Formula; System; Theory; Remark; Result
(101) surface of α-cristobalite SiO2 with 4.9 Q³ silanols per nm²; "reaction O-AlMe2* + OH → O-AlMe(CH2)* + H2O (hydrogen abstraction by a radical; following O-H* + AlMe3 → O-AlMe2* + CH4; the grafted Al is bonded to one O and one OH of the surface), simulation box cross-sectional area: 1.63 nm2"; r2SCAN+rVV10; "not checked against measurements; no saddle was found"; "activation barrier (from the start of the path) 0.00 eV; overall energy barrier including desorption (largest rise from any state to a subsequent one) 0.21 eV"
bare silicon (001) wafer surface, 2×1 reconstructed; reaction Si3H8(g) → Si3H7* + H* (dissociative adsorption) at the two atoms of one dimer (bare Si and bare Si), slab model with a 2.36 nm² lateral cell; rev-vdW-DF2//r2SCAN+rVV10; "r2SCAN+rVV10 missed its lab check on barriers; a lower path may exist"; "activation energy with respect to the adsorbed reactant 0.29 eV; ΔE‡ measured from the infinitely separated reactants -0.49 eV; activation energy for the back reaction 1.96 eV; Ea,overall (largest energy increase from any state to a later one) 0.29 eV"
pristine Cu(111); reaction PhSH → SH* + C6H5* (PhSH = benzenethiol), 0.88 nm² of surface per supercell; rev-vdW-DF2//r2SCAN+rVV10; r2SCAN+rVV10 missed its lab check on barriers; "energy barrier with respect to the adsorbed state 1.10 eV; transition-state level, with the zero of energy at the separated reactants 0.22 eV"
β-Si3N4(0001) with 6.0 F and 6.0 NH per nm²; etch step (*N)2(*NH)SiF + CHF3(g) → (*N)2SiF2···*NH(CHF2) (CHF3 adding across the Si-N back bond (to *NH)), 1.50 nm² cell; r2SCAN+rVV10; this method missed its lab check on barriers; "reaction barrier measured from the adsorbed initial state 3.65 eV; transition-state energy minus the sum of the isolated reactant energies 3.30 eV; energy barrier for the reverse reaction 0.50 eV; overall activation barrier ΔE‡ (largest uphill difference between any state and a subsequent one) 3.65 eV"
H-passivated Si(001)-2×1, except at the reaction site, with a single Ge atom in the closest non-bonded top-layer site of the same type; reaction Cl* + H* → HCl(g) (recombinative desorption) at the two atoms of one dimer (Si-Cl and Si-H), slab model with a 2.36 nm² lateral cell; r2SCAN+rVV10; "this method missed its lab check on barriers; a lower path may exist; no saddle was found"; activation energy barrier (Ea) 3.07 eV
OH-terminated a-WO3 (4.1 OH/nm²) as a model for tungsten native oxide; reaction HfCp2Cl2 → Hf(C5H5)2Cl* + Cl* (HfCp2Cl2 = dichlorobis(cyclopentadienyl)hafnium), 1.46 nm² of surface per supercell; r2SCAN+rVV10; "this method missed its lab check on barriers; a lower path may exist; one patch of a glass that a learned potential made"; "energy barrier with respect to the adsorbed state 0.37 eV; transition-state level, with the zero of energy at the separated reactants -0.64 eV"
OH-covered Cu2O(100) (5.6 bridging OH per nm²), a model for native Cu oxide; "reaction [C4H9O3P]H* + MoCl5 → [C4H9O3P]MoCl4* + HCl at a full inhibitor layer of butylphosphonic acid (bound by BuPO3H2 + OH* → PC4H10O3* + H2O; 5.6 per nm²), 1.43 nm² of surface per supercell"; rev-vdW-DF2//r2SCAN+rVV10; "not checked against measurements; from a constrained structure, not a true saddle; the adsorbed precursor is ionized, so this holds only at about one per cell"; energy barrier with respect to the adsorbed state 5.24 eV